DFT results

zinc telluride/MgSe1−xTex (x = 0.25) heterojunction, (001) orientation, at the in-plane lattice constant of InP by HSE06 with spin–orbit coupling → electron barrier from the first layer into the second -0.441 eV, hole barrier from the first layer into the second 1.256 eV, calculated first layer's gap 2.021 eV, calculated second layer's gap 2.836 eV
KNbO3/PbHfO3 on KTaO3(001) by a dielectric-dependent hybrid with spin–orbit coupling → hole barrier from the first layer into the second -0.701 eV, calculated first layer's gap 2.902 eV, calculated second layer's gap 3.048 eV
R-3c lanthanum aluminate (10-14) (distorted by relaxation) on Im-3m tungsten (110) by r2SCAN+rVV10 (remark: an idealized interface; this method failed its lab check) → inverse interface capacitance with relaxed ions 0.8 m²/F, added equivalent oxide thickness with relaxed ions 0.3 Å
In on diamond(110) by r2SCAN → interface energy 4.08 J/m²
Pnma hafnium monosilicide (001) on P41212 tellurium dioxide (110) by r2SCAN+rVV10 → shortest distance across 1.91 Å, interface dipole -0.33 eV
amorphous Al0.8B0.2O1.5/AlGaAs2 insulator-semiconductor interface by dielectric-dependent PBE0 (remark: a learned potential made the glass; this method failed its lab check) → calculated insulator gap 7.682 eV
Ru3Ta electrode on amorphous zirconia by r2SCAN (remark: a learned potential made the glass; this method failed a lab check: effective work function on HfO₂) → effective work function 4.297 eV
La5Si3 on Si(111), with segregated Pt by r2SCAN → interface energy -0.56 J/m²